At the DFT-r2SCAN level, Rh3CoSb4 (Pm, monoclinic) shows a DOS at E_F with SOC of 0.39 per eV per atom.

At the r2SCAN+rVV10 level, Am2Br5 (P21/m, monoclinic) shows a DOS at E_F with SOC of 1.46 per eV per atom.

According to r2SCAN+rVV10, ReOBr4 (I4/m) has a DOS at E_F with SOC of 0.41 per eV per atom.

At the r2SCAN+rVV10 level, ZrY2Cs3Te6 (C2/m, monoclinic) shows a DOS at E_F with SOC of 0.12 per eV per atom.